[r2SCAN meta-GGA] MgAlO(PO4) [P21/c], at 600 K: frequency below which heat is carried (50%) = 76 cm-1, frequency below which heat is carried (90%) = 255 cm-1
[r2SCAN+rVV10] GaInS3 [Cmc21], T/K = 300: frequency below which heat is carried (50%) = 33 cm-1, frequency below which heat is carried (90%) = 103 cm-1
[r2SCAN+U] MnNbO3 [P-1], T/K = 600: frequency below which heat is carried (50%) = 70 cm-1, frequency below which heat is carried (90%) = 231 cm-1
[r2SCAN+rVV10] As6Ca8Sr [R-3], T/K = 600: frequency below which heat is carried (50%) = 42 cm-1, frequency below which heat is carried (90%) = 110 cm-1
[r2SCAN meta-GGA] Cr2MnSe4 [C2/m], T/K = 300: frequency below which heat is carried (50%) = 63 cm-1, frequency below which heat is carried (90%) = 130 cm-1
[r2SCAN meta-GGA] quartz-type BAsO4 [P3121], at 600 K: frequency below which heat is carried (50%) = 75 cm-1, frequency below which heat is carried (90%) = 185 cm-1
[r2SCAN meta-GGA] ZrCuSiAs-type AsLaOZn, T/K = 600: frequency below which heat is carried (50%) = 62 cm-1, frequency below which heat is carried (90%) = 340 cm-1
[r2SCAN meta-GGA] Ba2O3Sr [P-3m1], T/K = 300: frequency below which heat is carried (50%) = 64 cm-1, frequency below which heat is carried (90%) = 313 cm-1
[r2SCAN meta-GGA] PrBi2O4I [P4/mmm], at 300 K: frequency below which heat is carried (50%) = 61 cm-1, frequency below which heat is carried (90%) = 181 cm-1
[r2SCAN meta-GGA] ordered TiGe0.25Si0.75 [P21/m], T/K = 300: frequency below which heat is carried (50%) = 91 cm-1, frequency below which heat is carried (90%) = 193 cm-1
[r2SCAN+rVV10] In4As3P [P-43m], at 600 K: frequency below which heat is carried (50%) = 33 cm-1, frequency below which heat is carried (90%) = 69 cm-1
[r2SCAN meta-GGA] Cu3F7Na [C2/c], T/K = 300: frequency below which heat is carried (50%) = 52 cm-1, frequency below which heat is carried (90%) = 322 cm-1
[r2SCAN meta-GGA] zinc diphosphide [Pna21], T/K = 600: frequency below which heat is carried (50%) = 47 cm-1, frequency below which heat is carried (90%) = 90 cm-1
[r2SCAN meta-GGA] AlCr4S8Zn [F-43m], T/K = 600: frequency below which heat is carried (50%) = 57 cm-1, frequency below which heat is carried (90%) = 153 cm-1
[r2SCAN meta-GGA] Zn2BeO3 [Imm2], at 600 K: frequency below which heat is carried (50%) = 87 cm-1, frequency below which heat is carried (90%) = 262 cm-1
[r2SCAN meta-GGA] BaY2Ge3O10 [P21/m], at 300 K: frequency below which heat is carried (50%) = 49 cm-1, frequency below which heat is carried (90%) = 186 cm-1
[r2SCAN meta-GGA] AlCr4CuS8 [F-43m], T/K = 600: frequency below which heat is carried (50%) = 47 cm-1, frequency below which heat is carried (90%) = 116 cm-1
[r2SCAN meta-GGA] Zr2Pt2InSb [I-42d], at 300 K: frequency below which heat is carried (50%) = 58 cm-1, frequency below which heat is carried (90%) = 138 cm-1
[r2SCAN+U] FeMg2O6Ru [R3], T/K = 600: frequency below which heat is carried (50%) = 85 cm-1, frequency below which heat is carried (90%) = 177 cm-1
[r2SCAN+rVV10] niobium trisulfide-I, T/K = 600: frequency below which heat is carried (50%) = 60 cm-1, frequency below which heat is carried (90%) = 141 cm-1
[r2SCAN meta-GGA] IrP2O7 [P-1], at 600 K: frequency below which heat is carried (50%) = 59 cm-1, frequency below which heat is carried (90%) = 180 cm-1
[r2SCAN meta-GGA] Tb2Ti2O5S2 [I4/mmm], at 300 K: frequency below which heat is carried (50%) = 66 cm-1, frequency below which heat is carried (90%) = 314 cm-1
[r2SCAN meta-GGA] Ba4Nb2O12Te [R3m], T/K = 600: frequency below which heat is carried (50%) = 54 cm-1, frequency below which heat is carried (90%) = 195 cm-1
[r2SCAN meta-GGA] calcium metaniobate [C2/m], T/K = 300: frequency below which heat is carried (50%) = 75 cm-1, frequency below which heat is carried (90%) = 316 cm-1